Calculated properties

Crystal & Symmetry & Method & Result \\
\hline
Hf$_3$Zr$_3$AuSb$_2$ & P$\bar{6}$2m & r2SCAN meta-GGA & electron occupation of the 5d subshell per hafnium atom 3.1; occupied Hf 5d band center relative to the Fermi level -1.93 eV; electron occupation of the 4d subshell per zirconium atom 3.2; occupied Zr 4d band center relative to the Fermi level -1.70 eV; electron occupation of the 5d subshell per gold atom 9.3; occupied Au 5d band center relative to the Fermi level -6.01 eV \\
Y$_7$GeS$_5$ & Cmcm & r2SCAN meta-GGA & electron occupation of the 4d subshell per yttrium atom 2.1; electron occupation of the 4s subshell per germanium atom 1.4; occupied Ge 4s band center relative to the Fermi level -8.46 eV; electron occupation of the 4p subshell per germanium atom 3.2; occupied Ge 4p band center relative to the Fermi level -2.24 eV; electron occupation of the 3p subshell per sulfur atom 4.6 \\
BaFeCd$_2$H$_8$ & P$\bar{3}$m1 & r2SCAN meta-GGA & electron occupation of the 5p subshell per barium atom 6.0; occupied Ba 5p band center relative to the valence band maximum -12.65 eV; electron occupation of the 3d subshell per iron atom 7.3; occupied Fe 3d band center relative to the valence band maximum -0.91 eV; electron occupation of the 4d subshell per cadmium atom 10; occupied Cd 4d band center relative to the valence band maximum -8.15 eV \\
LuNiO3 & P21/c & r2SCAN+U & electron occupation of the 2p subshell per oxygen atom 5.0; occupied O 2p band center relative to the valence band maximum -3.05 eV \\